Simulation summary

Task: estimate the DFT-PBEsol result for MgLaAg₂Ga₂ (space group P-3m1, trigonal).
Answer: elastic constant C33 100.4 GPa, elastic constant C44 34.44 GPa, Poisson's ratio (Hill average) 0.305, longitudinal speed of sound in a polycrystal 4.170 km/s, transverse speed of sound in a polycrystal 2.208 km/s and elastic Debye temperature 268.6 K